First-principles data

We ran r2SCAN on an ordered alloy with Zr substituting for 1 of 8 Ti atoms in titanium mononitride (TiN) (Fm3̄m) (neutral Ti7ZrN8 cell of symmetry Fm-3m, in tension along [100], other stresses relaxed) and found that its length of the most stretched Ti–N bond at 0% tensile strain is 2.089 angstrom, its length of the most stretched Ti–N bond at 1% tensile strain is 2.112 angstrom, its length of the most stretched Ti–N bond at 2.5% tensile strain is 2.148 angstrom, its length of the most stretched Ti–N bond at 5% tensile strain is 2.209 angstrom, its length of the most stretched Ti–N bond at 7.5% tensile strain is 2.272 angstrom and its length of the most stretched Ti–N bond at 10% tensile strain is 2.336 angstrom.